{"formula": "cubic BAs", "sg": "F-43m, No. 216", "case": "C substituting for As at the As core of a 90° Shockley partial, Burgers vector 1/6⟨112⟩, line along ⟨110⟩, glide plane (111), core structure: glide set, with the double-period reconstruction, one defect per 13.5 Å of line", "xc": "r²SCAN", "shortest interatomic distance from C in the bulk crystal (charge state -1) [Å]": 1.72, "net charge on the carbon atom from Löwdin population analysis, for the bulk defect with total charge -1 [e]": -0.32}